DFT results

WTa6Ti (space group Pm-3), manganese substitutional on titanium (Mn_Ti), substituted fraction x = 1/4 by r²SCAN => density of electronic states g(E) within roughly 0.4 eV on either side of the Fermi level 0.893 states/eV per atom, spin polarization ratio near the Fermi energy 4.13 %, total magnetization of the cell 3.587 Bohr magnetons, largest single-site spin moment (m_max) 3.492 Bohr magnetons